Calculations on the V_Al–F complex in AlNi [#221] (F with 2 Al neighbors, one Ni vacates its site to form the antisite Ni_Al) with r²SCAN yield a lowest of the three local vibrational mode energies of F (host atoms fixed) of 21 meV, a second-lowest of the three local vibrational mode energies of F (host atoms fixed) of 30 meV and a highest of the three localised-mode energies of fluorine (frozen host) of 34 meV.
With r²SCAN, we obtain for fluorine at an interstitial site (F(i)) in TiSi2 [#70] (alternative low-energy site, F coordinated by 2 Si and 1 Ti, 1.14 Å from the nearest ideal Si position, with host Si displaced off-lattice) a lowest of the three local vibrational mode energies of F (host atoms fixed) of 25 meV, a second-lowest of the three local vibrational mode energies of F (host atoms fixed) of 36 meV and a highest of the three localised-mode energies of fluorine (frozen host) of 44 meV.
With r²SCAN, we obtain for fluorine at an interstitial site (F(i)) in Ti2N [#136] (most stable position, F coordination: 6 Ti + 2 N) a lowest of the three local vibrational mode energies of F (host atoms fixed) of 17 meV, a second-lowest of the three local vibrational mode energies of F (host atoms fixed) of 30 meV and a highest of the three localised-mode energies of fluorine (frozen host) of 63 meV.
Calculations on fluorine at an interstitial site (F(i)) in Al2Cu [#140] (most stable position, F coordination: 2 Al) with r²SCAN yield a lowest of the three local vibrational mode energies of F (host atoms fixed) of 22 meV, a second-lowest of the three local vibrational mode energies of F (host atoms fixed) of 26 meV and a highest of the three localised-mode energies of fluorine (frozen host) of 71 meV.
Calculations on the V_W–F complex in WN [#221] (3-fold W-coordinated F, matrix N moved away from the lattice positions) with r²SCAN yield a lowest of the three local vibrational mode energies of F (host atoms fixed) of 31 meV, a second-lowest of the three local vibrational mode energies of F (host atoms fixed) of 43 meV and a highest of the three localised-mode energies of fluorine (frozen host) of 48 meV.
With r²SCAN, we obtain for F migration by the interstitial mechanism in Ag [Fm-3m] (at the highest saddle for diffusion in three dimensions, F next to 4 Ag) a vibrational quantum of F for the lower of two modes orthogonal to the reaction coordinate (rigid host) of 44 meV and a higher vibrational energy ħω of F perpendicular to the migration path (host atoms fixed) of 44 meV.
Calculations on the V_Ni–F complex in NiSi [#62] (nearest neighbors of F: 2 Si) with r²SCAN yield a lowest of the three local vibrational mode energies of F (host atoms fixed) of 27 meV, a second-lowest of the three local vibrational mode energies of F (host atoms fixed) of 39 meV and a highest of the three localised-mode energies of fluorine (frozen host) of 42 meV.
Calculations on fluorine interstitial migration in TaN [#187] (F adjacent to 3 N and 4 Ta at the highest saddle of the three-dimensional diffusion path, with host N shifted out of lattice positions) with r²SCAN yield a vibrational quantum of F for the lower of two modes orthogonal to the reaction coordinate (rigid host) of 59 meV and a higher vibrational energy ħω of F perpendicular to the migration path (host atoms fixed) of 86 meV.
Calculations on the V_Si–F complex in RuSi [#221] (F coordinated by 8 Ru and 6 Si) with r²SCAN yield a lowest of the three local vibrational mode energies of F (host atoms fixed) of 25 meV, a second-lowest of the three local vibrational mode energies of F (host atoms fixed) of 25 meV and a highest of the three localised-mode energies of fluorine (frozen host) of 25 meV.
Calculations on fluorine at an interstitial site (F(i)) in AlOs [#221] (most stable position, F coordination: 2 Al + 2 Os) with r²SCAN yield a lowest of the three local vibrational mode energies of F (host atoms fixed) of 32 meV, a second-lowest of the three local vibrational mode energies of F (host atoms fixed) of 34 meV and a highest of the three localised-mode energies of fluorine (frozen host) of 61 meV.
With r²SCAN, we obtain for the V_Al–F complex in AlTi [#123] (nearest neighbors of F: 4 Ti) (remark: run without spin, though r2SCAN would give the crystal moments) a lowest of the three local vibrational mode energies of F (host atoms fixed) of 34 meV, a second-lowest of the three local vibrational mode energies of F (host atoms fixed) of 39 meV and a highest of the three localised-mode energies of fluorine (frozen host) of 39 meV.
With r²SCAN, we obtain for F trapped at a vacancy of C in TaC [Fm-3m] (F next to 6 Ta and 12 C) a lowest of the three local vibrational mode energies of F (host atoms fixed) of 21 meV, a second-lowest of the three local vibrational mode energies of F (host atoms fixed) of 21 meV and a highest of the three localised-mode energies of fluorine (frozen host) of 21 meV.
Calculations on fluorine at an interstitial site (F(i)) in AlTiN2 [#141] (most stable site, F takes a site of N and pushes that atom out, F next to 2 Al and 3 Ti and 1 N, host N displaced off the lattice sites) with r²SCAN yield a lowest of the three local vibrational mode energies of F (host atoms fixed) of 38 meV, a second-lowest of the three local vibrational mode energies of F (host atoms fixed) of 42 meV and a highest of the three localised-mode energies of fluorine (frozen host) of 53 meV.